Within r²SCAN, an O atom (bonded to 3 In and 1 Ga; 3.34 Å from the defect) at interstitial H (charge -1; as a hydroxyl; nearest metals In at 2.6 Å, In at 2.8 Å, Zn at 2.8 Å, In at 2.9 Å and Zn at 3.0 Å) in non-crystalline In–Ga–Zn oxide with [In]:[Ga]:[Zn] = 4:2:3 (remark: such values missed their lab check; a learned potential made the glass; it may ionize in a larger cell; metals trap two of the electrons, and in HSE06 such forms are almost never as stable as charge +1) is found to have a ¹⁷O quadrupolar coupling constant C_Q of 2.52 MHz and an asymmetry parameter η of the electric field gradient tensor of 0.76.

An O atom (bonded to 1 Ga and 2 Zn at 1.86 to 1.96 Å) in non-crystalline In–Ga–Zn oxide with [In]:[Ga]:[Zn] = 1:3:6 (defect-free, quenched sample 4) was studied in HSE06 on r²SCAN geometries (remark: such values missed their lab check; a learned potential made the glass), where its ¹⁷O quadrupolar coupling constant C_Q equals 4.20 MHz.

Within LAK on r²SCAN geometries, an O atom (bonded to 2 In and 1 Ga; 2.83 Å from the defect) at an O vacancy holding two H (charge 0; as two H on metals; the missing O was bonded to 1 In, 1 Ga and 1 Zn; nearest metals Ga at 1.8 Å, Zn at 2.2 Å, In at 2.3 Å, Zn at 2.8 Å and Ga at 3.6 Å) in amorphous InGaZnO4 (remark: such values missed their lab check; a learned potential made the glass; includes a lasting rearrangement of the glass) is found to have a ¹⁷O quadrupolar coupling constant C_Q of 4.41 MHz.

An O atom (bonded to 1 Ga and 3 Zn; 3.30 Å from the defect) at interstitial H (charge -1; as a hydroxyl; nearest metals Ga at 2.3 Å, Ga at 2.5 Å, Ga at 2.6 Å, Zn at 3.1 Å and Zn at 3.1 Å) in amorphous Ga-Zn-O with Ga:Zn = 1:2 was studied in LAK on r²SCAN geometries (remark: such values missed their lab check; a learned potential made the glass; metals trap two of the electrons, and in HSE06 such forms are almost never as stable as charge +1), where its ¹⁷O quadrupolar coupling constant C_Q equals 2.93 MHz.

An O atom (bonded to 1 In and 2 Ga; 3.42 Å from the defect) (the lower in coupling of 2 such) at interstitial H (charge +1; as a hydroxyl; nearest metals In at 2.6 Å, In at 2.7 Å, In at 2.7 Å, In at 3.0 Å and Ga at 3.0 Å) in amorphous In-Ga oxide (In:Ga = 1:1) was studied in r²SCAN (remark: such values missed their lab check; a learned potential made the glass; includes a lasting rearrangement of the glass), where its ¹⁷O quadrupolar coupling constant C_Q equals 4.44 MHz and its asymmetry parameter η of the electric field gradient tensor equals 0.29.

Within r²SCAN, an O atom (bonded to 4 Zn; 2.79 Å from the defect) at an O vacancy holding two H (charge 0; as two H on metals; the missing O was bonded to 4 Zn; nearest metals Zn at 1.7 Å, Zn at 1.8 Å, Zn at 2.8 Å, Zn at 2.9 Å and Zn at 3.7 Å) in amorphous Ga-Zn oxide (Ga:Zn = 1:5) (remark: such values missed their lab check; a learned potential made the glass) is found to have a ¹⁷O quadrupolar coupling constant C_Q of 2.28 MHz and an asymmetry parameter η of the electric field gradient tensor of 0.59.

Within HSE06 on r²SCAN geometries, an O atom (bonded to 1 In, 1 Ga and 1 Zn at 1.86 to 2.12 Å) in amorphous In-Ga-Zn oxide (In:Ga:Zn = 1:3:2) (defect-free, quenched sample 4) (remark: such values missed their lab check; a learned potential made the glass; the sign means little, as η is near 1) is found to have a ¹⁷O quadrupolar coupling constant C_Q of 6.01 MHz.

An O atom (bonded to 3 In and 1 Ga; 3.29 Å from the defect) at interstitial H (charge -1; as a hydroxyl; nearest metals In at 2.6 Å, In at 2.8 Å, In at 2.8 Å, In at 2.9 Å and Ga at 3.0 Å) in amorphous In-Ga-O with In:Ga = 3:1 was studied in r²SCAN (remark: such values missed their lab check; a learned potential made the glass; the structure isn't a minimum in HSE06; it may ionize in a larger cell; metals trap two of the electrons, and in HSE06 such forms are almost never as stable as charge +1; includes a lasting rearrangement of the glass), where its ¹⁷O quadrupolar coupling constant C_Q equals -2.56 MHz and its asymmetry parameter η of the electric field gradient tensor equals 0.63.

Within LAK on r²SCAN geometries, an O atom (bonded to 1 In and 2 Ga; 3.60 Å from the defect) at interstitial H (charge +1; as a hydroxyl; nearest metals Ga at 2.5 Å, In at 2.7 Å, In at 3.0 Å, In at 3.3 Å and Zn at 3.5 Å) in amorphous In-Ga-Zn oxide (In:Ga:Zn = 2:1:1) (remark: such values missed their lab check; a learned potential made the glass) is found to have a ¹⁷O quadrupolar coupling constant C_Q of 4.69 MHz.

Within r²SCAN with semicore states, an O atom (bonded to 3 In and 1 Zn at 2.08 to 2.34 Å) in amorphous In-Ga-Zn oxide (In:Ga:Zn = 10:1:1) (defect-free, quenched sample 3) (remark: such values missed their lab check; a learned potential made the glass) is found to have a ¹⁷O quadrupolar coupling constant C_Q of 2.84 MHz.

Within LAK on r²SCAN geometries, an O atom (bonded to 1 In and 2 Ga; 2.76 Å from the defect) at interstitial H (charge -1; as H on metal; nearest metals In at 1.9 Å, In at 2.0 Å, In at 2.8 Å, In at 3.1 Å and In at 3.4 Å) in non-crystalline In–Ga–Zn oxide with [In]:[Ga]:[Zn] = 2:2:1 (remark: such values missed their lab check; a learned potential made the glass; usually not the lowest form at this charge) is found to have a ¹⁷O quadrupolar coupling constant C_Q of 4.54 MHz.

An O atom (neighbours Ga at 1.82 Å (which has 4 O), Zn at 1.90 Å (4 O), In at 2.16 Å (5 O); 2.71 Å from the defect) at interstitial H (charge -1; as H on metal; nearest metals Zn at 1.7 Å, Zn at 1.7 Å, Ga at 2.8 Å, Zn at 3.0 Å and In at 3.1 Å) in non-crystalline In–Ga–Zn oxide with [In]:[Ga]:[Zn] = 5:1:6 was studied in r²SCAN (remark: such values missed their lab check; a learned potential made the glass; usually not the lowest form at this charge), where its ¹⁷O quadrupolar coupling constant C_Q equals -4.67 MHz and its asymmetry parameter η of the electric field gradient tensor equals 0.86.